crystal; symmetry; theory; remark; absorption onset (α = 1 μm⁻¹) [eV]
TaNbO5; I4/mmm; r2SCAN with independent particles and HSE06's gap, where absorption reaches 1 per μm; by direct transitions alone, 1.59 eV above the indirect gap; 4.24
BaGaSnH; P3m1; r2SCAN with independent particles and r2SCAN's gap, where absorption reaches 1 per μm; -; 0.62
Nb2Sb3O8(BO3); P-1; r2SCAN with independent particles and HSE06's gap, where absorption reaches 1 per μm; by direct transitions alone, 0.20 eV above the indirect gap; 3.68
beta-gallium oxide; -; r2SCAN+rVV10 with independent particles and HSE06's gap, where absorption reaches 1 per μm; by direct transitions alone, 0.10 eV above the indirect gap; 4.34